Relaxed structures from a DFT study of Zn on Pt's site at the 1/2⟨110⟩ edge dislocation in Pt (Fm-3m)

They can include metastable forms and reference structures, such as a clean host or a free molecule. Learned potentials proposed many of the starting structures, and made any amorphous part.

The defect in the dipole's cell (Pt743Zn), relaxed in PBEsol with the first 502 atoms held:
744
Lattice="43.3988 0 0 0.072 27.0599 2.4003 0 0 9.6012" pbc="T T T"
Pt 17.412 1.173 0.75
Pt 43.316 1.232 0.742
Pt 14.518 1.335 0.722
Pt 2.809 1.381 0.715
Pt 5.726 1.518 0.681
Pt 11.602 1.488 0.688
Pt 8.665 1.58 0.66
Pt 37.28 7.6 0.739
Pt 20.682 7.667 0.737
Pt 40.041 7.738 0.734
Pt 17.937 7.819 0.743
Pt 42.781 7.883 0.747
Pt 28.937 0.619 0.839
Pt 26.065 0.703 0.82
Pt 31.805 0.658 0.829
Pt 23.182 0.847 0.796
Pt 34.682 0.78 0.806
Pt 37.563 0.927 0.787
Pt 20.296 1.009 0.775
Pt 40.439 1.08 0.767
Pt 2.082 8.025 0.79
Pt 15.229 7.973 0.779
Pt 12.57 8.113 0.848
Pt 4.732 8.146 0.865
Pt 9.952 8.165 0.94
Pt 7.347 8.165 0.953
Pt 4.16 3.632 1.438
Pt 13.181 3.594 1.448
Pt 7.147 3.736 1.368
Pt 10.206 3.72 1.379
Pt 38.896 3.206 1.547
Pt 18.976 3.287 1.53
Pt 16.093 3.446 1.497
Pt 41.762 3.354 1.523
Pt 1.244 3.5 1.489
Pt 27.537 2.889 1.6
Pt 30.361 2.869 1.604
Pt 33.193 2.94 1.588
Pt 24.699 2.99 1.579
Pt 21.845 3.13 1.555
Pt 36.039 3.062 1.568
Pt 38.565 9.943 1.554
Pt 19.439 10.027 1.564
Pt 41.279 10.098 1.567
Pt 16.738 10.197 1.588
Pt 0.58 10.257 1.594
Pt 3.273 10.402 1.622
Pt 14.047 10.358 1.616
Pt 5.969 10.489 1.647
Pt 11.354 10.469 1.641
Pt 41.15 17.002 1.604
Pt 0.471 17.15 1.611
Pt 16.879 17.1 1.604
Pt 14.154 17.236 1.605
Pt 3.203 17.269 1.608
Pt 5.941 17.346 1.603
Pt 11.42 17.329 1.602
Pt 8.681 17.368 1.6
Pt 8.66 10.507 1.666
Pt 8.688 5.866 1.974
Pt 5.533 5.843 2.118
Pt 2.531 5.758 2.249
Pt 11.842 5.82 2.151
Pt 20.533 5.422 2.327
Pt 37.377 5.354 2.34
Pt 40.203 5.492 2.32
Pt 17.694 5.571 2.301
Pt 43.044 5.632 2.295
Pt 14.817 5.712 2.26
Pt 4.418 26.31 2.348
Pt 28.963 5.125 2.381
Pt 31.757 5.147 2.376
Pt 26.166 5.177 2.37
Pt 34.561 5.232 2.36
Pt 23.356 5.284 2.35
Pt 39.872 12.318 2.374
Pt 18.147 12.415 2.383
Pt 42.578 12.48 2.388
Pt 1.885 12.632 2.4
Pt 15.444 12.582 2.395
Pt 4.597 12.744 2.408
Pt 12.735 12.714 2.404
Pt 7.311 12.796 2.412
Pt 10.022 12.786 2.411
Pt 15.608 19.448 2.42
Pt 42.407 19.356 2.429
Pt 1.774 19.486 2.419
Pt 4.543 19.587 2.405
Pt 7.31 19.64 2.396
Pt 10.076 19.632 2.397
Pt 12.842 19.562 2.407
Pt 36.299 25.715 2.437
Pt 21.693 25.793 2.423
Pt 39.183 25.865 2.411
Pt 18.806 25.957 2.397
Pt 42.058 26.018 2.387
Pt 15.921 26.121 2.374
Pt 1.537 26.17 2.368
Pt 13.036 26.275 2.353
Pt 1.36 1.307 3.129
Pt 15.967 1.255 3.136
Pt 13.063 1.415 3.107
Pt 4.264 1.453 3.1
Pt 10.136 1.548 3.07
Pt 7.193 1.566 3.065
Pt 35.895 7.538 3.145
Pt 22.062 7.597 3.141
Pt 19.306 7.742 3.137
Pt 38.662 7.667 3.135
Pt 41.415 7.81 3.138
Pt 27.502 0.648 3.232
Pt 30.369 0.623 3.238
Pt 33.243 0.714 3.218
Pt 24.624 0.771 3.207
Pt 21.739 0.927 3.186
Pt 36.123 0.852 3.197
Pt 39.002 1.004 3.178
Pt 18.854 1.091 3.163
Pt 41.877 1.156 3.155
Pt 16.577 7.897 3.157
Pt 0.738 7.955 3.165
Pt 13.893 8.047 3.209
Pt 3.413 8.092 3.224
Pt 41.202 14.703 3.189
Pt 16.824 14.803 3.191
Pt 0.512 14.858 3.198
Pt 14.113 14.948 3.196
Pt 3.228 14.984 3.2
Pt 11.395 15.045 3.199
Pt 5.949 15.063 3.201
Pt 8.673 15.086 3.201
Pt 40.861 21.53 3.245
Pt 17.132 21.625 3.233
Pt 0.288 21.669 3.225
Pt 3.105 21.793 3.205
Pt 14.31 21.76 3.21
Pt 5.91 21.883 3.187
Pt 8.705 21.911 3.182
Pt 11.502 21.864 3.191
Pt 6.042 8.174 3.312
Pt 11.258 8.158 3.294
Pt 8.649 8.152 3.365
Pt 5.642 3.694 3.805
Pt 8.679 3.743 3.753
Pt 11.704 3.664 3.817
Pt 20.412 3.208 3.944
Pt 40.328 3.28 3.936
Pt 17.537 3.367 3.915
Pt 43.2 3.428 3.908
Pt 14.642 3.522 3.876
Pt 2.696 3.568 3.866
Pt 26.121 2.932 3.99
Pt 28.95 2.867 4.005
Pt 31.775 2.895 3.998
Pt 34.614 2.997 3.978
Pt 23.274 3.057 3.967
Pt 37.467 3.132 3.958
Pt 39.924 10.019 3.959
Pt 18.087 10.111 3.975
Pt 42.631 10.178 3.98
Pt 1.927 10.334 4.009
Pt 15.392 10.281 4.002
Pt 12.701 10.422 4.028
Pt 4.62 10.455 4.034
Pt 42.508 17.078 4.01
Pt 1.836 17.214 4.011
Pt 15.518 17.173 4.006
Pt 4.572 17.314 4.006
Pt 12.788 17.289 4.004
Pt 7.311 17.365 4.002
Pt 10.051 17.356 4.001
Pt 39.298 23.667 4.043
Pt 18.685 23.761 4.029
Pt 42.165 23.816 4.018
Pt 15.818 23.917 4.005
Pt 1.624 23.961 3.997
Pt 4.471 24.086 3.977
Pt 12.964 24.055 3.982
Pt 7.304 24.162 3.959
Pt 10.127 24.151 3.961
Pt 7.317 10.505 4.061
Pt 10.005 10.495 4.056
Pt 7.119 5.864 4.41
Pt 10.266 5.852 4.442
Pt 4.008 5.808 4.603
Pt 13.348 5.773 4.622
Pt 21.946 5.351 4.739
Pt 38.789 5.422 4.731
Pt 19.116 5.496 4.715
Pt 16.263 5.643 4.684
Pt 41.62 5.563 4.709
Pt 1.079 5.698 4.677
Pt 11.596 26.341 4.74
Pt 5.856 26.368 4.736
Pt 8.725 26.417 4.723
Pt 27.565 5.142 4.778
Pt 30.359 5.126 4.781
Pt 24.762 5.225 4.761
Pt 33.158 5.183 4.77
Pt 35.968 5.289 4.751
Pt 41.225 12.399 4.781
Pt 16.796 12.501 4.79
Pt 0.532 12.559 4.795
Pt 3.24 12.694 4.805
Pt 14.09 12.654 4.8
Pt 5.954 12.777 4.811
Pt 8.666 12.799 4.812
Pt 11.379 12.758 4.808
Pt 41.029 19.284 4.829
Pt 0.39 19.424 4.825
Pt 16.989 19.379 4.824
Pt 3.159 19.541 4.813
Pt 14.225 19.51 4.814
Pt 5.927 19.62 4.8
Pt 8.693 19.644 4.795
Pt 11.458 19.604 4.801
Pt 37.743 25.79 4.824
Pt 20.248 25.875 4.81
Pt 40.621 25.941 4.799
Pt 17.364 26.039 4.785
Pt 0.098 26.094 4.778
Pt 2.978 26.243 4.759
Pt 14.478 26.2 4.764
Pt 43.316 1.232 5.543
Pt 14.518 1.335 5.522
Pt 2.809 1.381 5.516
Pt 5.725 1.518 5.482
Pt 11.602 1.488 5.488
Pt 8.665 1.58 5.461
Pt 37.28 7.6 5.54
Pt 20.682 7.667 5.538
Pt 40.041 7.738 5.535
Pt 17.937 7.819 5.544
Pt 42.781 7.883 5.548
Pt 28.937 0.619 5.64
Pt 26.065 0.703 5.62
Pt 31.805 0.658 5.629
Pt 23.182 0.847 5.596
Pt 34.682 0.78 5.607
Pt 37.563 0.927 5.588
Pt 20.296 1.009 5.575
Pt 40.439 1.08 5.568
Pt 17.412 1.173 5.55
Pt 2.082 8.025 5.591
Pt 15.229 7.973 5.579
Pt 12.57 8.113 5.649
Pt 42.556 14.782 5.594
Pt 1.869 14.926 5.6
Pt 15.47 14.881 5.594
Pt 4.588 15.03 5.601
Pt 12.755 15.003 5.598
Pt 7.311 15.082 5.602
Pt 10.034 15.073 5.6
Pt 18.548 21.551 5.645
Pt 42.275 21.6 5.635
Pt 1.698 21.734 5.615
Pt 15.719 21.695 5.622
Pt 4.509 21.844 5.595
Pt 12.904 21.818 5.6
Pt 7.308 21.906 5.583
Pt 10.102 21.896 5.585
Pt 4.732 8.146 5.665
Pt 9.952 8.165 5.741
Pt 39.442 21.459 5.657
Pt 7.347 8.165 5.753
Pt 4.16 3.632 6.238
Pt 13.181 3.594 6.249
Pt 7.147 3.735 6.168
Pt 10.206 3.72 6.18
Pt 38.896 3.205 6.348
Pt 18.976 3.287 6.331
Pt 16.093 3.446 6.298
Pt 41.762 3.354 6.324
Pt 1.244 3.5 6.29
Pt 27.537 2.889 6.4
Pt 30.361 2.869 6.405
Pt 33.193 2.94 6.389
Pt 24.699 2.99 6.379
Pt 21.845 3.13 6.356
Pt 36.039 3.062 6.368
Pt 38.565 9.943 6.354
Pt 19.439 10.027 6.365
Pt 41.279 10.098 6.368
Pt 16.738 10.197 6.388
Pt 0.58 10.257 6.395
Pt 3.273 10.402 6.422
Pt 14.048 10.358 6.416
Pt 5.969 10.489 6.448
Pt 11.354 10.469 6.441
Pt 41.15 17.002 6.404
Pt 0.471 17.15 6.412
Pt 16.879 17.1 6.404
Pt 14.154 17.236 6.406
Pt 3.203 17.269 6.409
Pt 5.941 17.346 6.404
Pt 11.42 17.329 6.403
Pt 8.681 17.368 6.401
Pt 20.124 23.681 6.444
Pt 40.733 23.742 6.43
Pt 17.25 23.84 6.417
Pt 0.196 23.89 6.408
Pt 3.049 24.027 6.387
Pt 14.389 23.989 6.393
Pt 5.89 24.133 6.367
Pt 11.543 24.111 6.371
Pt 8.715 24.169 6.358
Pt 8.66 10.507 6.466
Pt 37.859 23.594 6.459
Pt 8.688 5.866 6.775
Pt 5.533 5.843 6.918
Pt 2.531 5.758 7.05
Pt 11.842 5.82 6.951
Pt 20.533 5.422 7.128
Pt 37.377 5.354 7.141
Pt 40.203 5.492 7.121
Pt 17.694 5.571 7.102
Pt 43.044 5.632 7.095
Pt 14.817 5.712 7.061
Pt 4.418 26.31 7.148
Pt 7.292 26.408 7.126
Pt 10.159 26.393 7.129
Pt 28.963 5.125 7.181
Pt 31.757 5.147 7.177
Pt 26.166 5.177 7.171
Pt 34.561 5.232 7.161
Pt 23.356 5.284 7.151
Pt 39.872 12.318 7.175
Pt 18.147 12.415 7.183
Pt 42.578 12.48 7.188
Pt 1.885 12.632 7.2
Pt 15.444 12.582 7.196
Pt 4.597 12.744 7.208
Pt 12.735 12.714 7.205
Pt 7.311 12.796 7.213
Pt 10.022 12.786 7.211
Pt 15.608 19.448 7.22
Pt 42.407 19.356 7.229
Pt 1.774 19.486 7.22
Pt 4.543 19.587 7.206
Pt 7.31 19.64 7.197
Pt 10.076 19.632 7.197
Pt 12.842 19.562 7.208
Pt 36.299 25.715 7.237
Pt 21.693 25.793 7.224
Pt 39.183 25.865 7.211
Pt 18.806 25.957 7.197
Pt 42.058 26.018 7.188
Pt 15.921 26.121 7.175
Pt 1.537 26.17 7.169
Pt 13.036 26.275 7.153
Pt 1.36 1.307 7.93
Pt 15.967 1.255 7.937
Pt 13.063 1.415 7.907
Pt 4.264 1.453 7.901
Pt 10.136 1.548 7.87
Pt 7.193 1.566 7.866
Pt 35.895 7.538 7.946
Pt 22.062 7.597 7.942
Pt 19.306 7.742 7.938
Pt 38.662 7.667 7.936
Pt 41.415 7.81 7.938
Pt 27.502 0.648 8.032
Pt 30.369 0.623 8.039
Pt 33.243 0.714 8.018
Pt 24.624 0.771 8.008
Pt 21.739 0.927 7.986
Pt 36.123 0.852 7.997
Pt 39.002 1.004 7.978
Pt 18.854 1.091 7.963
Pt 41.877 1.156 7.956
Pt 16.577 7.897 7.957
Pt 0.738 7.955 7.966
Pt 13.893 8.047 8.01
Pt 3.413 8.092 8.025
Pt 41.202 14.703 7.989
Pt 16.824 14.803 7.991
Pt 0.512 14.858 7.998
Pt 14.113 14.948 7.997
Pt 3.228 14.984 8.001
Pt 11.395 15.045 7.999
Pt 5.949 15.063 8.002
Pt 8.673 15.086 8.002
Pt 40.861 21.53 8.046
Pt 17.132 21.625 8.033
Pt 0.288 21.669 8.025
Pt 3.105 21.793 8.005
Pt 14.31 21.76 8.011
Pt 5.91 21.883 7.988
Pt 8.705 21.911 7.982
Pt 11.502 21.864 7.991
Pt 6.042 8.174 8.112
Pt 11.258 8.158 8.095
Pt 8.649 8.152 8.166
Pt 5.642 3.694 8.605
Pt 8.679 3.743 8.554
Pt 11.704 3.664 8.617
Pt 20.412 3.208 8.744
Pt 40.328 3.28 8.737
Pt 17.537 3.367 8.716
Pt 43.2 3.428 8.709
Pt 14.642 3.523 8.676
Pt 2.696 3.568 8.667
Pt 26.121 2.932 8.791
Pt 28.95 2.867 8.806
Pt 31.775 2.895 8.799
Pt 34.614 2.997 8.779
Pt 23.274 3.057 8.768
Pt 37.467 3.132 8.758
Pt 39.924 10.019 8.759
Pt 18.087 10.111 8.775
Pt 42.631 10.178 8.78
Pt 1.927 10.334 8.809
Pt 15.392 10.281 8.803
Pt 12.701 10.422 8.828
Pt 4.62 10.455 8.834
Pt 42.508 17.078 8.81
Pt 1.836 17.214 8.811
Pt 15.518 17.173 8.807
Pt 4.572 17.314 8.806
Pt 12.788 17.289 8.805
Pt 7.311 17.365 8.802
Pt 10.051 17.356 8.802
Pt 39.298 23.667 8.844
Pt 18.685 23.761 8.83
Pt 42.165 23.816 8.819
Pt 15.818 23.917 8.805
Pt 1.624 23.961 8.798
Pt 4.471 24.086 8.777
Pt 12.964 24.055 8.782
Pt 7.304 24.162 8.76
Pt 10.127 24.151 8.762
Pt 7.317 10.505 8.862
Pt 10.005 10.495 8.857
Pt 7.119 5.864 9.211
Pt 10.266 5.852 9.242
Pt 4.008 5.808 9.403
Pt 13.348 5.773 9.423
Pt 21.946 5.351 9.539
Pt 38.789 5.422 9.531
Pt 19.116 5.496 9.516
Pt 16.263 5.643 9.485
Pt 41.62 5.563 9.51
Pt 1.079 5.698 9.477
Pt 11.596 26.341 9.541
Pt 5.856 26.368 9.536
Pt 8.725 26.417 9.523
Pt 27.565 5.142 9.578
Pt 30.359 5.126 9.581
Pt 24.762 5.225 9.562
Pt 33.158 5.183 9.57
Pt 35.968 5.289 9.551
Pt 41.225 12.399 9.581
Pt 16.796 12.501 9.59
Pt 0.532 12.559 9.595
Pt 3.24 12.694 9.605
Pt 14.09 12.654 9.601
Pt 5.954 12.777 9.611
Pt 8.666 12.799 9.613
Pt 11.379 12.758 9.609
Pt 41.029 19.284 9.63
Pt 0.39 19.424 9.626
Pt 16.989 19.379 9.625
Pt 3.159 19.541 9.613
Pt 14.225 19.51 9.614
Pt 5.927 19.62 9.6
Pt 8.693 19.644 9.596
Pt 11.458 19.604 9.602
Pt 37.743 25.79 9.624
Pt 20.248 25.875 9.61
Pt 40.621 25.941 9.599
Pt 17.364 26.039 9.586
Pt 0.098 26.094 9.578
Pt 2.978 26.243 9.559
Pt 14.478 26.2 9.565
Pt 42.556 14.782 10.395
Pt 1.869 14.926 10.4
Pt 15.47 14.881 10.395
Pt 4.588 15.03 10.401
Pt 12.755 15.003 10.398
Pt 7.311 15.082 10.402
Pt 10.034 15.073 10.401
Pt 18.548 21.551 10.445
Pt 42.275 21.6 10.436
Pt 1.698 21.734 10.415
Pt 15.719 21.695 10.422
Pt 4.509 21.844 10.396
Pt 12.904 21.818 10.4
Pt 7.308 21.906 10.383
Pt 10.102 21.896 10.385
Pt 39.443 21.459 10.458
Pt 20.124 23.681 11.244
Pt 40.733 23.742 11.23
Pt 17.25 23.84 11.217
Pt 0.196 23.89 11.208
Pt 3.049 24.027 11.188
Pt 14.389 23.989 11.194
Pt 5.89 24.133 11.167
Pt 11.543 24.111 11.171
Pt 8.715 24.169 11.158
Pt 37.859 23.594 11.26
Pt 7.292 26.408 11.927
Pt 10.159 26.393 11.93
Pt 23.445 7.535 0.746
Pt 26.213 7.439 0.759
Pt 28.977 7.396 0.765
Pt 31.741 7.413 0.762
Pt 34.51 7.486 0.751
Pt 30.346 16.537 1.467
Pt 24.983 16.618 1.518
Pt 27.681 16.551 1.476
Pt 33.045 16.57 1.509
Pt 35.746 16.688 1.546
Pt 27.622 9.688 1.557
Pt 30.36 9.674 1.557
Pt 33.099 9.717 1.554
Pt 24.886 9.756 1.554
Pt 35.836 9.811 1.551
Pt 22.156 9.874 1.554
Pt 22.285 16.766 1.556
Pt 38.443 16.843 1.58
Pt 19.588 16.937 1.588
Pt 29.029 18.88 2.19
Pt 31.634 18.854 2.235
Pt 26.422 18.877 2.261
Pt 34.262 18.927 2.324
Pt 23.785 18.993 2.347
Pt 26.281 11.999 2.356
Pt 29.001 11.95 2.358
Pt 31.721 11.971 2.354
Pt 34.443 12.044 2.358
Pt 23.564 12.099 2.361
Pt 20.852 12.245 2.369
Pt 37.161 12.165 2.363
Pt 21.097 19.15 2.404
Pt 36.935 19.066 2.392
Pt 39.656 19.212 2.425
Pt 18.365 19.306 2.425
Pt 27.519 25.495 2.491
Pt 30.465 25.465 2.5
Pt 24.596 25.63 2.452
Pt 33.394 25.569 2.464
Pt 30.362 14.247 3.127
Pt 27.653 14.261 3.129
Pt 33.075 14.286 3.149
Pt 27.595 7.406 3.163
Pt 30.359 7.393 3.165
Pt 33.126 7.442 3.158
Pt 24.829 7.481 3.153
Pt 24.941 14.331 3.153
Pt 35.787 14.392 3.159
Pt 22.233 14.465 3.164
Pt 38.495 14.54 3.173
Pt 19.529 14.633 3.178
Pt 22.845 21.33 3.293
Pt 35.123 21.263 3.316
Pt 38.016 21.39 3.27
Pt 19.97 21.476 3.257
Pt 25.81 21.219 3.399
Pt 32.107 21.184 3.459
Pt 28.96 21.165 3.586
Pt 29.015 16.53 3.884
Pt 31.714 16.541 3.903
Pt 26.314 16.571 3.913
Pt 34.402 16.622 3.935
Pt 23.627 16.687 3.943
Pt 26.254 9.712 3.957
Pt 28.991 9.665 3.962
Pt 31.729 9.685 3.957
Pt 23.519 9.809 3.952
Pt 34.468 9.758 3.951
Pt 20.796 9.947 3.957
Pt 37.201 9.874 3.951
Pt 37.093 16.764 3.964
Pt 20.938 16.851 3.973
Pt 39.793 16.923 3.994
Pt 18.236 17.02 3.998
Pt 24.477 23.45 4.108
Pt 33.497 23.39 4.129
Pt 36.414 23.52 4.077
Pt 21.568 23.6 4.06
Pt 27.448 23.321 4.178
Pt 30.502 23.298 4.2
Pt 27.726 18.858 4.626
Pt 30.332 18.859 4.609
Pt 25.106 18.928 4.71
Pt 32.946 18.879 4.684
Pt 24.921 12.042 4.759
Pt 27.64 11.969 4.755
Pt 30.362 11.955 4.754
Pt 33.083 12.001 4.756
Pt 35.802 12.1 4.76
Pt 22.207 12.168 4.765
Pt 38.517 12.239 4.768
Pt 19.5 12.329 4.776
Pt 35.593 18.995 4.765
Pt 22.446 19.072 4.782
Pt 38.29 19.138 4.813
Pt 19.736 19.228 4.818
Pt 23.141 25.711 4.838
Pt 28.991 25.457 4.902
Pt 31.934 25.508 4.885
Pt 26.055 25.557 4.872
Pt 34.85 25.641 4.85
Pt 23.446 7.535 5.547
Pt 29.007 14.245 5.53
Pt 31.712 14.258 5.547
Pt 26.213 7.436 5.56
Pt 28.977 7.394 5.568
Pt 31.741 7.409 5.563
Pt 34.51 7.486 5.552
Pt 26.303 14.288 5.55
Pt 34.426 14.335 5.557
Pt 23.591 14.394 5.562
Pt 20.882 14.547 5.571
Pt 37.14 14.463 5.566
Pt 39.848 14.621 5.581
Pt 18.177 14.719 5.585
Pt 24.311 21.269 5.732
Pt 36.579 21.324 5.69
Pt 21.401 21.402 5.674
Pt 33.641 21.217 5.769
Pt 27.367 21.186 5.894
Pt 30.538 21.168 5.949
Pt 27.682 16.54 6.319
Pt 30.346 16.526 6.309
Pt 24.983 16.622 6.338
Pt 33.045 16.575 6.33
Pt 27.623 9.687 6.36
Pt 30.359 9.674 6.361
Pt 33.101 9.712 6.354
Pt 24.884 9.75 6.354
Pt 35.837 9.811 6.351
Pt 22.155 9.873 6.354
Pt 35.747 16.688 6.35
Pt 22.284 16.766 6.36
Pt 38.443 16.843 6.379
Pt 19.588 16.936 6.387
Pt 25.952 23.381 6.541
Pt 23.018 23.523 6.482
Pt 34.961 23.454 6.501
Pt 28.97 23.285 6.606
Pt 32.012 23.334 6.565
Pt 29.028 18.853 7.006
Pt 31.634 18.86 7.039
Pt 26.421 18.883 7.065
Pt 34.265 18.932 7.128
Pt 26.277 11.992 7.154
Pt 29.001 11.975 7.155
Pt 31.726 11.965 7.152
Pt 34.444 12.044 7.158
Pt 23.562 12.098 7.162
Pt 20.852 12.244 7.169
Pt 37.161 12.165 7.163
Pt 23.781 18.997 7.151
Pt 36.937 19.066 7.194
Pt 21.095 19.15 7.206
Pt 39.656 19.212 7.225
Pt 18.365 19.305 7.225
Pt 27.522 25.492 7.29
Pt 30.462 25.462 7.299
Pt 24.596 25.632 7.254
Pt 33.395 25.57 7.267
Pt 27.666 14.286 7.946
Pt 30.348 14.271 7.943
Pt 27.596 7.411 7.966
Pt 30.358 7.397 7.968
Pt 33.125 7.441 7.959
Pt 24.829 7.479 7.955
Pt 24.951 14.335 7.956
Pt 33.064 14.292 7.952
Pt 35.786 14.391 7.959
Pt 22.234 14.464 7.964
Pt 38.496 14.539 7.973
Pt 19.528 14.632 7.978
Pt 22.847 21.333 8.097
Pt 35.122 21.267 8.119
Pt 38.016 21.391 8.072
Pt 19.971 21.477 8.059
Pt 25.819 21.222 8.203
Pt 32.101 21.188 8.262
Pt 28.958 21.155 8.375
Pt 31.663 16.546 8.703
Pt 26.362 16.573 8.713
Zn 29.016 16.554 8.691
Pt 34.405 16.623 8.735
Pt 23.624 16.687 8.743
Pt 26.255 9.716 8.758
Pt 28.991 9.684 8.759
Pt 31.728 9.69 8.758
Pt 23.52 9.808 8.753
Pt 34.468 9.758 8.752
Pt 20.796 9.947 8.758
Pt 37.201 9.873 8.752
Pt 37.099 16.764 8.765
Pt 20.933 16.851 8.774
Pt 39.793 16.923 8.794
Pt 18.236 17.02 8.798
Pt 24.481 23.449 8.91
Pt 33.493 23.389 8.931
Pt 36.414 23.522 8.878
Pt 21.569 23.601 8.861
Pt 27.453 23.316 8.978
Pt 30.496 23.292 8.999
Pt 27.727 18.857 9.412
Pt 30.335 18.86 9.397
Pt 25.108 18.921 9.505
Pt 32.946 18.874 9.479
Pt 24.921 12.042 9.558
Pt 27.642 11.988 9.554
Pt 30.36 11.973 9.553
Pt 33.083 12.001 9.555
Pt 35.804 12.098 9.56
Pt 22.206 12.166 9.565
Pt 38.517 12.239 9.569
Pt 19.499 12.328 9.576
Pt 35.594 18.998 9.565
Pt 22.446 19.074 9.583
Pt 38.292 19.14 9.614
Pt 19.734 19.23 9.62
Pt 23.143 25.711 9.638
Pt 28.991 25.458 9.701
Pt 31.93 25.507 9.684
Pt 26.057 25.556 9.671
Pt 34.849 25.64 9.651
Pt 26.298 14.29 10.345
Pt 29.007 14.271 10.323
Pt 31.717 14.261 10.342
Pt 34.432 14.332 10.352
Pt 23.585 14.391 10.357
Pt 20.88 14.547 10.37
Pt 37.143 14.463 10.365
Pt 39.849 14.621 10.382
Pt 18.177 14.719 10.386
Pt 24.318 21.267 10.532
Pt 36.579 21.326 10.49
Pt 21.401 21.403 10.475
Pt 33.635 21.215 10.571
Pt 27.393 21.19 10.724
Pt 30.516 21.17 10.772
Pt 25.955 23.379 11.341
Pt 23.019 23.522 11.282
Pt 34.96 23.453 11.301
Pt 28.971 23.301 11.411
Pt 32.008 23.332 11.364
